{"formula": "anatase-type TiO₂ containing 1 oxygen vacancy and 1 Ti-site Be for every 12 formula units", "case": "lowest-energy ordering found, mechanically free, monoclinic Cm, ideal anatase axes chosen so that a ≤ b", "xc": "r2SCAN+rVV10", "remark": "this method missed its lab check", "soft-mode frequency along a [cm-1]": 87, "soft-mode frequency along b [cm-1]": 284, "soft-mode frequency along c [cm-1]": 349, "soft-mode share of the ionic permittivity along a": 0.27, "soft-mode share of the ionic permittivity along b": 0.10, "soft-mode share of the ionic permittivity along c": 0.32}
{"formula": "bare TiN(100)", "case": "tricarbonyl(trimethylenemethane)ruthenium adsorbed on a full inhibitor layer of CF3COOH (bound by CF3COOH → C2O2F3* + ½ H2; 5.6 per nm²), less one molecule per cell,, 1.78 nm² cell, gas at 10 Pa", "xc": "transition-state theory on rev-vdW-DF2//r2SCAN+rVV10", "remark": "not checked against measurements; its electronic state is in doubt; with estimated vibrations", "log10 of the equilibrium fractional coverage by the intact molecule, ignoring reactions (250 °C)": -9.8}
{"formula": "anatase-type TiO₂ containing 1 oxygen vacancy and 1 Ti-site Mg for every 12 formula units", "case": "most favorable arrangement found, P1 symmetry, no external stress, a ≤ b in the ideal anatase frame", "xc": "r2SCAN+rVV10", "remark": "this method missed its lab check", "soft-mode frequency along a [cm-1]": 281, "soft-mode frequency along b [cm-1]": 112, "soft-mode frequency along c [cm-1]": 337, "soft-mode share of the ionic permittivity along a": 0.28, "soft-mode share of the ionic permittivity along b": 0.15, "soft-mode share of the ionic permittivity along c": 0.18}
{"formula": "cyclo[C(CH2CH3)(SiH3)CHCHCHCH] adsorbed on Si-terminated NiSi2(111)", "xc": "r2SCAN+rVV10//rev-vdW-DF2", "remark": "the same calculation in rev-vdW-DF2 missed its lab check", "adsorption energy (negative if bound) [eV]": -0.97, "formation energy (against CH4(g), SiH4(g) and H2(g)) [eV]": 7.19}
{"formula": "amorphous InGaZnO4 of low density (5.24 g/cm³)", "case": "Zn atom (bonded to 4 O and 1 H; to 4 O without the defect; 1.73 Å from the defect) at interstitial H (charge -1; as H on metal; nearest metals Zn at 1.6 Å, Zn at 1.7 Å, Ga at 2.7 Å, Zn at 3.1 Å and In at 3.1 Å)", "xc": "LAK on r2SCAN geometries", "remark": "such values missed their lab check; a learned potential made the glass; usually not the lowest form at this charge", "quadrupole coupling C_Q of ⁶⁷Zn [MHz]": 14.6}
{"formula": "wurtzite GaN with La on 16.7% of the cation sites", "case": "(0001) film at 0% biaxial strain, one quasi-random Ga40La8N48 cell, uniform polarization reversal through the layered hexagonal structure", "xc": "HSE06 on r2SCAN+rVV10 geometries", "remark": "not checked against measurements", "switching barrier [meV per formula unit]": 444.4}
{"formula": "gas-phase reaction ZrCl3(hmds) → ZrCl3 + hmds", "case": "hmds: bis(trimethylsilyl)amido", "xc": "ωB97M-V//PBE0-D3(BJ)", "remark": "not checked against measurements", "bond dissociation enthalpy at 298 K [kJ/mol]": 450.3, "Gibbs energy of reaction at 298 K and 1 bar [kJ/mol]": 387, "Gibbs energy of reaction at 500 K and 1 bar [kJ/mol]": 343, "Gibbs energy of reaction at 700 K and 1 bar [kJ/mol]": 300}
{"formula": "clean W(110) surface", "case": "surface W atom (bonded to 10 W, and to O and Mo of the adsorbate; 0.1 Å above the adsorbate-free surface's top heavy atom) beside the adsorbed product of the step MoO2Cl2 → MoOCl2* + O*, surface concentration Γ = 0.88 nm⁻²", "xc": "r2SCAN+rVV10", "remark": "the product may have lower forms", "shortest bond length W-W [Å]": 2.73, "longest bond length W-W [Å]": 3.16, "bond length W-O (to the adsorbate) [Å]": 2.10, "bond length W-Mo (to the adsorbate) [Å]": 2.50}
{"formula": "2×1 reconstruction of the Si₀.₅Ge₀.₅ (100) surface terminated with one chlorine per dimerized atom", "case": "reaction B2H6 → B2H5* + H*, A = 1.22 nm², P = 10 Pa", "xc": "transition-state theory on ωB97M-V//r2SCAN+rVV10", "remark": "r2SCAN+rVV10 missed its lab check on sticking probabilities; a lower path may exist; one random arrangement of the alloy; with estimated vibrations", "log10 of the rate constant of the reaction from the adsorbed state in s⁻¹ (250 °C)": -9.1}
{"formula": "surface step H₂O* + Cl* → HCl* + OH* on the (321) face of molybdenum", "xc": "harmonic transition-state theory on optB88-vdW//rev-vdW-DF2", "remark": "the same calculation in rev-vdW-DF2 missed its lab check on barriers", "log10 of the forward rate constant in s⁻¹ (200 °C, per site at unit coverages)": 2.1, "log10 of the forward rate constant in s⁻¹ (300 °C, per site at unit coverages)": 3.8, "log10 of the forward rate constant in s⁻¹ (400 °C, per site at unit coverages)": 5.1, "log10 of the backward rate constant in s⁻¹ (300 °C, per site at unit coverages)": 12.1}
{"formula": "In(NCO) + NCO dissociation channel of the isolated In(NCO)₂ molecule", "xc": "B2GP-PLYP-D3(BJ)//ωB97X-D3(BJ)", "remark": "not checked against measurements", "bond dissociation energy at 0 K [eV]": 1.75}
{"formula": "polar o-phase of HfO₂ (Pca2_1) with Sn substituting 6.25% of the cations and 3.12% of the O sites left vacant without charge compensation", "case": "zero stress, one Hf₃₀Sn₂O₆₂ special quasirandom structure (SQS)", "xc": "LDA", "remark": "not checked against measurements", "calculated band gap (counting any defect levels) [eV]": 2.5}
{"formula": "indium gallium oxide (amorphous, 1 In per 2 Ga)", "case": "O atom (bonded to 3 Ga at 1.85 to 1.96 Å), pristine structure from quench run 1", "xc": "LAK on r2SCAN geometries", "remark": "such values missed their lab check; a learned potential made the glass", "quadrupole coupling C_Q of ¹⁷O [MHz]": 3.77}
{"formula": "gas-phase reaction GeF2(OH)2 → GeF2(OH) + OH", "xc": "a collision-limit estimate on ωB97M(2)//PBE0-D3(BJ)", "remark": "not checked against measurements", "log10 of an upper bound on the high-pressure rate constant in s⁻¹ (200 °C)": -30.1, "log10 of an upper bound on the high-pressure rate constant in s⁻¹ (300 °C)": -21.6, "log10 of an upper bound on the high-pressure rate constant in s⁻¹ (400 °C)": -15.7}
{"formula": "oxygen vacancy (V_O) close to the interface between amorphous SiO₂ and amorphous InGaZnO₄", "case": "site in the amorphous InGaZnO₄ film, 0.8 Å off interface 1, bonds to 1 gallium, 1 indium and 1 silicon", "xc": "HSE06", "remark": "one site in one model; one charge is only metastable; a lower structure may be missing; this method missed its lab check", "transition level above valence band of amorphous InGaZnO4 (+2/+1) [eV]": 3.78, "transition level below conduction band of amorphous InGaZnO4 (+2/+1) [eV]": -1.15, "transition level above valence band of amorphous SiO2 (+2/+1) [eV]": 4.15, "transition level below conduction band of amorphous SiO2 (+2/+1) [eV]": 3.32}
{"formula": "AlN", "case": "substitutional Sn on the Al site, charge state -1, free-carrier scattering neglected, directionally averaged", "xc": "HSE06 (partly with r2SCAN force constants) + T-matrix and Boltzmann transport", "remark": "the same calculation in r2SCAN missed its lab check on dopants that give free carriers; the defect's scattering is probably a little low", "threshold defect concentration (lowering the lattice thermal conductivity at 300 K by 10%) [cm⁻³]": 1.6e+18, "threshold defect concentration (lowering the lattice thermal conductivity at 300 K by 50%) [cm⁻³]": 2.8e+19}